NbMo (Imma) by r²SCAN → ω_p 7.23 eV, rms band velocity at the Fermi level 7.80 ×10⁵ m/s, product of electrical resistivity ρ and carrier mean free path λ 7.76 ×10⁻¹⁶ Ω m², lowest plasma frequency ω_p 6.89 eV, largest principal plasma frequency 7.66 eV, ρλ product along the best axis 6.90 ×10⁻¹⁶ Ω m²
RbBeScTe3 (Cmcm) by r2SCAN+rVV10 → EFG tensor eigenvalue V_zz for Rb 1.52 ×10²¹ V/m², asymmetry parameter of the electric field gradient at Rb 0.96, unsigned quadrupole coupling constant (QCC) of Rb 4.92 MHz, highest NQR transition frequency for Rb 2.81 MHz, EFG tensor eigenvalue V_zz for Be -0.183 ×10²¹ V/m², asymmetry parameter of the electric field gradient at Be 0.98
Na2Cd(PO4)F (Pnma) by r²SCAN → electron effective mass 0.49 m_e
B2O5Sn2 (P1) by r²SCAN → n-type DOS effective mass 1.4 m_e, conduction band effective density of states N_c at 300 K 4.3e+19 cm^-3, energy separation to the next conduction band 0.98 eV, hole effective mass 5.5 m_e, hole density-of-states effective mass 8.7 m_e, N_V (300 K) 6.4e+20 cm^-3
AgC2O2 (P2_1/c) by HSE06 → calculated bandgap energy 2.78 eV
Au6In2Si (R-3m) by HSE06 → calculated bandgap energy 0.00 eV
Cu3O5Sr2 (Cmmm) by r²SCAN → incompressibility 116 GPa
CoGaRu2Sc4 (R-3m) by r²SCAN → incompressibility 120 GPa